Simulation summary

formula, space group, case, theory, result, expt.
Bi1 Na2 Se4 Y1, P2/m, -, r2SCAN, min. optical phonon freq. at Γ (imag. as negative) 53.35 cm-1, -
La3Te2S, P-3m1, -, HISS, min. optical phonon freq. at Γ (imag. as negative) 77.28 cm-1, -
BaCuZnAl, R3m, -, SevenNet-0 (machine-learned potential), min. optical phonon freq. at Γ (imag. as negative) 60.38 cm-1, -
Lu1 O6 Sc3, R-3, -, PBEsol, "min. optical phonon freq. at Γ (imag. as negative) 116.4 cm-1; average high-frequency dielectric constant 4.469; mean phonon thermal conductivity κph at a temperature of 300 K 7.905 W/(m K); lattice contribution to the thermal conductivity normal to the c axis at 300 K 8.865 W/(m K); c-axis lattice thermal conductivity at 300 K 5.986 W/(m K); mean phonon thermal conductivity κph at 300 K, excluding phonon-isotope scattering 7.907 W/(m K)", -
Ge2 Nb1 Sb2 Zr1, P4mm, (001) in-plane biaxial strain of -2%, HSE06, min. optical phonon freq. at Γ (imag. as negative) 110.2 cm-1, -
C4 N6, Cmce, at a pressure of 6 GPa, rVV10, min. optical phonon freq. at Γ (imag. as negative) 89.56 cm-1, -
β-PbO2, P42/mnm, +1.5% biaxial strain in the (110) plane, PET-MAD-S 1.6+D3(BJ) (machine-learned potential), min. optical phonon freq. at Γ (imag. as negative) 74.55 cm-1, -
Al1 Na1 O4 Si1, I-4, -, PBEsol, "min. optical phonon freq. at Γ (imag. as negative) 133.4 cm-1; average high-frequency dielectric constant 2.414; mean phonon thermal conductivity κph at a temperature of 300 K 5.774 W/(m K); lattice contribution to the thermal conductivity normal to the c axis at 300 K 6.279 W/(m K); c-axis lattice thermal conductivity at 300 K 4.765 W/(m K); mean phonon thermal conductivity κph at 300 K, excluding phonon-isotope scattering 5.778 W/(m K)", "Al1 Na1 O4 Si1 (nepheline, P63): thermal conductivity = 1.75 W/(m K) (295 K)"